Computed values

## baddeleyite-type HfO2, Si–W defect pair (Si(Hf)–W(Hf)), net spin 1 μB at charge -1 and 2 μB at charge -2, in a metastable form at charge -1
DD-r2SCAN results
remark: may be a broken-symmetry spin state; a lower electronic state was found; such values missed their lab check
E(q = -1, R_eq of q = -2) − E(q = -1, R_eq of q = -1): 1.37 eV
Huang-Rhys parameter for charge state -1, from the relaxed geometry of charge state -2: 37
effective mode energy in charge state -1, one-dimensional -1/-2 configuration coordinate: 32 meV
E(q = -2, R_eq of q = -1) − E(q = -2, R_eq of q = -2): 1.48 eV
Huang-Rhys parameter for charge state -2, from the relaxed geometry of charge state -1: 49
effective mode energy in charge state -2, one-dimensional -1/-2 configuration coordinate: 26 meV

## α-cristobalite SiO2(101) with 4.9 single silanols per nm², band of the antisymmetric Mo-Cl stretch of Cl bonded to Mo (one mode per cell) at the reacting site after the step O-MoCl4* + N2H4 → O-MoCl3(NHNH2)* + HCl (earlier: MoCl5 binds at O-H and loses Cl as HCl), 1.6 nm² cell
DFT-PBEsol results
remark: not checked against measurements; the product may have lower forms
infrared intensity per cell for polarization perpendicular to the surface: 2.0 km/mol

## O3 adsorbed on Ru(0001) precovered with 3.1 Me-amd per nm², 1.59 nm² cell, Me-amd: N,N'-dimethylacetamidinate
rev-vdW-DF2 results
remark: includes a transfer of charge that depends on the cell, and is probably overstated; an adsorbed state may be short-lived; only a state on top of the layer, and a chemisorbed one may have been missed; it may split as it lands
Bader net charge Q_ads: -0.79 e
ΔWF on adsorption: 1.19 eV
largest harmonic frequency of the adsorbed species: 983 1/cm

## aqueous conversion of CH3C(O)OOH + SiF3(Ge(SiH3)3) into CH3COOH + SiF3(OGe(SiH3)3), undissociated molecules at 1 mol/L in pure water, no explicit solvent
DLPNO-CCSD(T)/CBS//B3LYP-D4 plus ωB97M-V/SMD solvation results
remark: checked against only a few measurements
Δ_rG(25 °C): -451.8 kJ mol⁻¹